Computed values

Q: What does rSCAN give for MgIn$_{2}$O$_{4}$ (space group I4/mmm)?
A: The density of states N(E) averaged over approximately E$_{F}$ ± 0.2 eV is 0.065 states/eV per atom.

Q: What does PBE give for NbW3CrN5 (space group P3m1) (-1.5% biaxial strain in the (0001) plane, other dimensions held)?
A: The density of states N(E) averaged over approximately E$_{F}$ ± 0.2 eV is 0.558 states/eV per atom, the spin polarisation near the Fermi level is 18.05 %, the elastic strain energy is 11.73 meV per atom and the avg. in-plane stress (+ = tension) is -12.56 GPa.

Task: estimate the PBE result for CsCrCl$_{3}$ (space group P6$_{3}$/mmc) (constrained to the CsCuCl$_{3}$ lattice).
Answer: density of states N(E) averaged over approximately E$_{F}$ ± 0.2 eV 0.500 states/eV per atom, spin polarisation near the Fermi level 100 % and max. atomic spin moment m$_{s}$ 3.990 Bohr magnetons
Experiment gives unstrained CsCrCl3 (phase not stated) an ordered moment of 3.2 μB (for Cr, neutron diffraction).

Task: estimate the PBE result for ZrTi4N5 (space group I4/m) (-1.2% uniaxial strain along [100]).
Answer: density of states N(E) averaged over approximately E$_{F}$ ± 0.2 eV 0.427 states/eV per atom, elastic strain energy 2.249 meV per atom and uniaxial tensile stress (negative in compression) -5.939 GPa

Q: What does PBE give for PdNi$_{3}$Si$_{4}$ (space group Pm)?
A: The density of states N(E) averaged over approximately E$_{F}$ ± 0.2 eV is 0.262 states/eV per atom.

Q: What does LDA give for Cu$_{2}$Cr$_{2}$PAs (space group P4mm) (+3.6% [110]/[001] shear strain)?
A: The density of states N(E) averaged over approximately E$_{F}$ ± 0.2 eV is 0.479 states/eV per atom, the spin polarisation near the Fermi level is 2.11 % and the max. atomic spin moment m$_{s}$ is 2.824 Bohr magnetons.

Task: estimate the PBEsol result for CoNiAl$_{2}$ (space group P4/mmm) ((100) in-plane biaxial strain of -1.2%).
Answer: density of states N(E) averaged over approximately E$_{F}$ ± 0.2 eV 0.599 states/eV per atom, mean Fermi velocity ⟨v$_{F}$⟩ 3.698 10⁵ m/s, elastic strain energy 2.187 meV per atom and avg. in-plane stress (+ = tension) -2.297 GPa

Q: What does PBEsol give for TaNbP$_{2}$ (space group Pmm2) (uniaxially strained by -1% along [100])?
A: The density of states N(E) averaged over approximately E$_{F}$ ± 0.2 eV is 0.171 states/eV per atom, the elastic strain energy is 1.153 meV per atom and the uniaxial tensile stress (negative in compression) is -2.269 GPa.

Q: What does PBE give for Fe$_{2}$Ni (space group P$\bar{3}$m1) ((0001) in-plane biaxial strain of -1%) (remark: doubtful: the average over energy may be far from the value at the Fermi level itself, and can even change the other way)?
A: The density of states N(E) averaged over approximately E$_{F}$ ± 0.2 eV is 0.945 states/eV per atom and the spin polarisation near the Fermi level is -51.88 %.

Task: estimate the r²SCAN result for TiHfN$_{2}$ (space group P3m1) (constrained to the TiMoN$_{2}$ lattice).
Answer: density of states N(E) averaged over approximately E$_{F}$ ± 0.2 eV 0.835 states/eV per atom and mean Fermi velocity ⟨v$_{F}$⟩ 2.862 10⁵ m/s

Q: What does PBEsol give for ZnGePSb (space group Pmm2)?
A: The density of states N(E) averaged over approximately E$_{F}$ ± 0.2 eV is 0.177 states/eV per atom and the mean Fermi velocity ⟨v$_{F}$⟩ is 3.578 10⁵ m/s.

Q: What does RPBE give for CuInTe2 (space group C2/m)?
A: The density of states N(E) averaged over approximately E$_{F}$ ± 0.2 eV is 0.659 states/eV per atom and the mean Fermi velocity ⟨v$_{F}$⟩ is 5.630 10⁵ m/s.

Q: What does PBEsol give for L10 NiFe?
A: The density of states N(E) averaged over approximately E$_{F}$ ± 0.2 eV is 0.636 states/eV per atom, the mean Fermi velocity ⟨v$_{F}$⟩ is 4.566 10⁵ m/s, the spin polarisation near the Fermi level is -31.94 % and the max. atomic spin moment m$_{s}$ is 2.535 Bohr magnetons.
Experimentally, Fe0.5Ni0.5 (alloy, Fm-3m) has an ordered moment of 2.6 μB (for Fe, neutron diffraction and magnetometry).

Q: What does PW91 give for AgCu2In (space group F-43m)?
A: The density of states N(E) averaged over approximately E$_{F}$ ± 0.2 eV is 0.266 states/eV per atom and the mean Fermi velocity ⟨v$_{F}$⟩ is 12.90 10⁵ m/s.

Q: What does WC give for CrTiCN (space group R3m) (-1% biaxial strain in the (0001) plane) (remark: not the ground state)?
A: The density of states N(E) averaged over approximately E$_{F}$ ± 0.2 eV is 0.753 states/eV per atom, the mean Fermi velocity ⟨v$_{F}$⟩ is 2.170 10⁵ m/s, the spin polarisation near the Fermi level is 39.97 % and the max. atomic spin moment m$_{s}$ is 1.245 Bohr magnetons.

Q: What does LDA give for Mn (space group Im$\bar{3}$m) (remark: not the ground state)?
A: The density of states N(E) averaged over approximately E$_{F}$ ± 0.2 eV is 2.161 states/eV per atom, the mean Fermi velocity ⟨v$_{F}$⟩ is 2.728 10⁵ m/s, the spin polarisation near the Fermi level is 36.99 % and the max. atomic spin moment m$_{s}$ is 0.647 Bohr magnetons.
Experimentally, Mn (α-Mn, I-43m) has an ordered moment of 1.78 μB (for Mn, second of four inequivalent Mn sites).

Task: estimate the WC result for VNbC$_{2}$ (space group P$\bar{6}$m2) (under an applied pressure of 15 GPa).
Answer: density of states N(E) averaged over approximately E$_{F}$ ± 0.2 eV 0.810 states/eV per atom, mean Fermi velocity ⟨v$_{F}$⟩ 2.930 10⁵ m/s, spin polarisation near the Fermi level -0.39 % and max. atomic spin moment m$_{s}$ 0.352 Bohr magnetons

Task: estimate the WC result for In$_{4}$NPAs$_{2}$ (space group P$\bar{4}$2m) (remark: doubtful).
Answer: density of states N(E) averaged over approximately E$_{F}$ ± 0.2 eV 0.078 states/eV per atom

Task: estimate the PBE+D3(BJ) result for ZnGeN2 (space group P-6m2) (on the lattice of ZnSiN2).
Answer: density of states N(E) averaged over approximately E$_{F}$ ± 0.2 eV 0.279 states/eV per atom and mean Fermi velocity ⟨v$_{F}$⟩ 4.295 10⁵ m/s

Q: What does LAK give for ZrTiN$_{2}$ (space group P4/mmm) (biaxially strained by -2.4% in the (001) plane, cell otherwise fixed)?
A: The density of states N(E) averaged over approximately E$_{F}$ ± 0.2 eV is 0.403 states/eV per atom, the mean Fermi velocity ⟨v$_{F}$⟩ is 7.482 10⁵ m/s, the elastic strain energy is 29.66 meV per atom and the avg. in-plane stress (+ = tension) is -18.51 GPa.

Task: estimate the LDA result for Ta2Nb2C3Si (space group R3m).
Answer: density of states N(E) averaged over approximately E$_{F}$ ± 0.2 eV 0.525 states/eV per atom

Task: estimate the LAK result for IrAgCd$_{4}$Al$_{2}$ (space group R3m) (under an applied pressure of 20 GPa).
Answer: density of states N(E) averaged over approximately E$_{F}$ ± 0.2 eV 0.221 states/eV per atom

Task: estimate the rev-vdW-DF2 result for CrSe$_{2}$ (space group P$\bar{3}$m1) ((0001) in-plane biaxial strain of -3%).
Answer: density of states N(E) averaged over approximately E$_{F}$ ± 0.2 eV 0.608 states/eV per atom, mean Fermi velocity ⟨v$_{F}$⟩ 3.333 10⁵ m/s, spin polarisation near the Fermi level 76.73 %, max. atomic spin moment m$_{s}$ 2.403 Bohr magnetons, elastic strain energy 13.55 meV per atom and avg. in-plane stress (+ = tension) -3.652 GPa

Task: estimate the PBEsol result for CsCl-type RhAl (under an applied pressure of 10 GPa).
Answer: density of states N(E) averaged over approximately E$_{F}$ ± 0.2 eV 0.247 states/eV per atom and mean Fermi velocity ⟨v$_{F}$⟩ 6.022 10⁵ m/s